{"formula": "α-GaN", "case": "Mn on the Ga site paired with a Li interstitial, charge +1, spin 2, about C1 symmetry, nucleus: Ga with 4 N at 1.93 to 1.96 Å, 3.01 Å from the atom with the most spin", "xc": "r2SCAN on HSE06 geometries", "remark": "the isotropic part lacks core polarization; in a test radical the isotropic part was over 25% off the all-electron value", "Fermi contact term for ⁶⁹Ga [MHz]": 16.7, "Ga-69 dipolar hyperfine constant A_dip (A∥ = A_iso + 2A_dip) [MHz]": 1.09}
{"formula": "β-Ga2O3", "case": "Al on the Ga site paired with Be on the Ga site, charge +1, spin 1, on the Ga site with 4 O at a mean 1.84 Å and the Ga site with 6 O at a mean 2.00 Å, about C1 symmetry, nucleus: Ga with 6 O at 1.92 to 2.16 Å, 2.16 Å from the atom with the most spin", "xc": "PBEsol on HSE06 geometries", "remark": "the isotropic part lacks core polarization", "Fermi contact term for ⁶⁹Ga [MHz]": -23.8, "Ga-69 dipolar hyperfine constant A_dip (A∥ = A_iso + 2A_dip) [MHz]": -0.38}